one Si atom on defective freestanding ML 1H-WS2 (single S vacancy in the top plane)
functional: HSE06-D3(BJ) on r²SCAN+rVV10 geometries
remark: barely checked against measurements
E_ads at the preferred site (vs. isolated atom, > 0 if bound): 4.20 eV
energy relative to an adatom on the pristine sheet, at its deepest site: -2.74 eV

Cu [Fm-3m], Co-Mn pair (Co on Cu's site and Mn on Cu's site), 108-site supercell, 2.56 Å apart, on lattice sites 2.53 Å apart, sharing 4 host neighbours, parallel moments
functional: r2SCAN
remark: this method missed its lab check on indium's pairs in Cu and Ag; a lower filling of the d orbitals may be missing
binding energy E_b (positive values indicate an attractive interaction): 0.046 eV

single Se atom on free-standing 1L h-BN with a one-ring hexavacancy
functional: HSE06-D3(BJ) on r²SCAN+rVV10 geometries
remark: barely checked against measurements
E_ads at the preferred site (vs. isolated atom, > 0 if bound): 5.58 eV
energy relative to an adatom on the pristine sheet, at its deepest site: -5.10 eV

one Na atom on free-standing pristine monolayer 1H-WSe2, at 6% biaxial tension
functional: rev-vdW-DF2 on r²SCAN+rVV10 geometries
remark: the same calculation in r2SCAN+rVV10 missed its lab check
E_bind at the most favourable binding site, free-atom reference, positive when bound: 1.35 eV
transition-state energy for penetration relative to the free atom: 1.76 eV

Ru [P63/mmc, No. 194], F-S pair, with F off-centre on a vacant Ru site and S on the Ru site,, 4.09 Å pair in a 96-site cell, parent sites 4.27 Å apart, no host atom common to both first shells, F–Ru coordination number 3
functional: r2SCAN
remark: this method missed its lab check on indium's pairs in Cu and Ag; may include binding to the vacancy beside F; the interaction reaches far, so further shells and periodic images may matter
binding energy E_b (positive values indicate an attractive interaction): 0.086 eV

orthorhombic NiSi [Pnma, orthorhombic], pair of substitutional As on the Si site and off-centre substitutional C on the Ni site, MnP-type structure, 96-site supercell, pair separation 1.97 Å, lattice-site separation 2.26 Å, no shared host neighbors, C coordinated by 3 Si and 1 Ni
functional: RPBE on rescaled r²SCAN geometries
remark: not checked against measurements; may include binding to the vacancy beside C; the interaction reaches far, so further shells and periodic images may matter
binding energy E_b (positive values indicate an attractive interaction): -0.036 eV

cubic Mo [Im-3m, cubic], C_i–Cl_Mo defect pair, supercell with 108 lattice sites
functional: r2SCAN
remark: not checked against measurements; the interaction reaches far, so further shells and periodic images may matter
maximum binding energy among the configurations examined (attraction positive): 0.904 eV

single Cl atom on free-standing 1L h-BN with a one-ring hexavacancy
functional: HSE06-D3(BJ) on r²SCAN+rVV10 geometries
remark: barely checked against measurements
E_ads at the preferred site (vs. isolated atom, > 0 if bound): 3.73 eV
formation energy at the deepest site with ½ Cl2 as reference: -2.41 eV
energy relative to an adatom on the pristine sheet, at its deepest site: -3.23 eV